Computed values

PdNi₃ (110) (Pmmm), 4.1 Å film by SevenNet-0 (machine-learned potential) → surface formation energy 1.4 J m⁻²
cesium aluminate (CsAlO₂) (Fd3̄m), Ge(Al) defect, 1 in 8 by LDA → energy of substitution 6.0 eV
In₂SeS (P3m1), freestanding sheet, 2 layers by HSE06@PBE (remark: doubtful) → ionization energy 6.5 eV
HfZrTi₆O₁₆ (Pmmm) by LDA+U (remark: doubtful: the cell and its end members may not have kept one structure) → mixing energy relative to HfTi₃O₈ and ZrTi₃O₈ in the Immm structure 0.068 meV per atom